| Formula | Symmetry | Functional | Remark | Result |
|---|---|---|---|---|
| TiZr<sub>2</sub>Zn<sub>3</sub> | P4/mmm | r2SCAN | - | V/N 17.3 Å3/atom |
| ScMgAl | Imma | AM05 | - | formation enthalpy -0.18 eV/atom |
| NaBaSF | P4/nmm | G0W0+BSE | - | binding energy of the lowest zero-momentum exciton 0.662 eV; spectral position of the lowest-energy bright exciton 4.917 eV; BSE refractive index at 589 nm 1.919 |
| CsPN<sub>2</sub> | Fd-3m | PBEsol | doubtful | m<sub>h</sub>* (harmonic average over directions) 0.682 m_0 |